Computed values

AM05 predicts that MnPdPt₂O₆ (space group Cmmm) (remark: not the ground state; doubtful: it includes the strain energy of another functional's geometry) has an energy of mixing from MnPt3O6 and MnPd3O6 in the Cmmm structure of -23.16 meV/atom.